DFT (LDA) gives ordered LaAl0.5Ga0.5 (Cmcm) (remark: doubtful: it includes the strain energy of another functional's geometry) a ΔE_mix vs. Cmcm LaAl and Cmcm LaGa of -29.85 meV per atom.